First-principles data

## In at the coincidence interface of Rh(111) with Al-terminated α-Al2O3(0001), one solute atom per 0.75 nm², matched at 3:1 surface cells, rotated by 30°, Al2O3 strained by -2.2% and -2.2%
DFT-PBEsol results
remark: not checked against measurements; an idealized interface, with no sites tried inside the Al2O3; the cell's two interfaces act on each other across the thin layer; a lower structure may exist; a lower, rearranged form isn't counted
segregation energy from a substitutional site in bulk Rh (negative if bound) (most stable site): -0.23 eV

## Nb at the Σ5 (210)[001] symmetric tilt grain boundary in fcc Rh, one solute atom per 0.81 nm²
DFT (r2SCAN) results
remark: this method missed its lab check
segregation energy from a substitutional site in bulk Rh (negative if bound) (most stable site): -0.11 eV

## Mg at the coincidence heterointerface of Rh(111) on Si-terminated 3C-SiC(111), substitution at the most compressed Rh site, coverage one solute per 0.75 nm², 4 and 3 surface cells matched, relative rotation 30°, SiC strained 0.7% and 0.7%
DFT (r2SCAN) results
remark: not checked against measurements; an idealized interface, with no sites tried inside the SiC
segregation energy from a substitutional site in bulk Rh (negative if bound): -0.07 eV

## Si-segregated Rh(111)/TiN(001) coincidence interface, substitution at the most compressed Rh site, coverage one solute per 1.00 nm², 16 and 11 surface cells matched, relative rotation 4.3°, TiN strained 2.4% and -0.8%
DFT (r2SCAN) results
remark: not checked against measurements; an idealized interface, with no sites tried inside the TiN
segregation energy from a substitutional site in bulk Rh (negative if bound): -0.10 eV

## Co-doped Rh(111)/bilayer graphene coincidence interface, solute on the most open Rh site, interfacial coverage 1 atom / 0.81 nm², surface cells matched 13:16, rotation 13.9°, graphene strained -1.6% and -1.6%
r2SCAN+rVV10 results
remark: not checked against measurements; an idealized interface, with no sites tried inside the graphene
segregation energy from a substitutional site in bulk Rh (negative if bound): -0.11 eV

## W segregant at the N-terminated Rh(111)/WC-type TaN(0001) coincidence interface, 1.00 nm² of interface per solute atom, surface cell ratio 16:13, relative rotation 13.9°, residual TaN strain 1.5% / 1.5%
DFT (r2SCAN) results
remark: not checked against measurements; an idealized interface, with no sites tried inside the TaN
segregation energy from a substitutional site in bulk Rh (negative if bound) (most stable site): -0.30 eV

## Nb at the coincidence interface of Rh(111) with O-terminated α-quartz SiO2(0001), substituting on the most open Rh site, one solute atom per 0.81 nm², matched at 13:4 surface cells, rotated by 13.9°, SiO2 strained by -1.5% and -1.5%
DFT (r2SCAN) results
remark: not checked against measurements; an idealized interface, with no sites tried inside the SiO2; may depend strongly on the coverage
segregation energy from a substitutional site in bulk Rh (negative if bound): -0.53 eV

## W at the coincidence interface of Rh(111) with N-terminated wurtzite AlN(000-1), one solute atom per 0.75 nm², matched at 4:3 surface cells, rotated by 30°, AlN strained by -0.1% and -0.1%
DFT (r2SCAN) results
remark: not checked against measurements; an idealized interface, with no sites tried inside the AlN
segregation energy from a substitutional site in bulk Rh (negative if bound) (most stable site): -0.27 eV